{"compound": "ScCr2Co", "space_group": "R-3m, no. 166", "system": "spin polarisation off", "method": "DFT-r2SCAN", "V/N [Å3/atom]": 13.6}